Calculations on a film with its surfaces parallel to the (0001) planes of Sb (≈7-Å-thick layer) with r2SCAN (remark: doubtful) yield a density of states N(E) averaged over approximately EF ± 0.2 eV of 0.068 states/eV per atom.
With LDA, we obtain for a 2D sheet of NbWTe4 [Pmn2_1, No. 31] (1-layer) a density of states N(E) averaged over approximately EF ± 0.2 eV of 0.303 states/eV per atom.
Calculations on TiGeSi [Fdd2, No. 43] with r2SCAN yield a density of states N(E) averaged over approximately EF ± 0.2 eV of 0.335 states/eV per atom.
With revPBE, we obtain for a (10-10)-oriented surface of ZrN [P6_3/mmc, No. 194] (d_slab = 11.1 Å) a density of states N(E) averaged over approximately EF ± 0.2 eV of 0.402 states/eV per atom.
With r²SCAN+rVV10, we obtain for TiMo2RuN2 [Imm2, No. 44] a density of states N(E) averaged over approximately EF ± 0.2 eV of 0.489 states/eV per atom.
Calculations on the (11-20) surface of ZrNb3C2N2 [P3m1] (4.6 Å film) with r2SCAN yield a density of states N(E) averaged over approximately EF ± 0.2 eV of 0.715 states/eV per atom.
With r2SCAN, we obtain for SrCuP [P63/mmc] (remark: doubtful) a density of states N(E) averaged over approximately EF ± 0.2 eV of 0.045 states/eV per atom.
Calculations on the (010) surface of MnFeP2 [Pmn21] (15.5 Å film) with PBE yield a density of states N(E) averaged over approximately EF ± 0.2 eV of 0.708 states/eV per atom, an electron spin polarization in an energy window around EF of -32.35 % and a maximum atom-resolved spin moment of 2.145 μ_B.
Calculations on a (0 0 1)-oriented surface of Ru [Fm-3m, No. 225] (d_slab = 7.5 Å) with PBE yield a density of states N(E) averaged over approximately EF ± 0.2 eV of 1.488 states/eV per atom.
Calculations on a sheet of TiMoS4 [Cm] (2 layers) with PBE+D3(BJ) yield a density of states N(E) averaged over approximately EF ± 0.2 eV of 0.546 states/eV per atom.
With r2SCAN, we obtain for L12 ScIn3 (remark: doubtful) a density of states N(E) averaged over approximately EF ± 0.2 eV of 0.471 states/eV per atom and an avg. Fermi velocity vF of 6.011 10⁵ m/s.
With PBE, we obtain for a film with its surfaces parallel to the (110) planes of RhAl (thickness of about 8 Å, with substitution of the outermost Al by Ti) a density of states N(E) averaged over approximately EF ± 0.2 eV of 0.824 states/eV per atom.